formula; functional; distance to the nearest P atom (at its lowest site) [Å]; height above the clean surface's outermost atom (at its lowest site) [Å]; Bader charge (at its lowest site) [e]; magnitude of its Hirshfeld spin moment (at its lowest site) [μB]
isolated Ge adatom on the bare InP(110) surface; r2SCAN+rVV10; 2.48; 0.69; 0.16; 0.00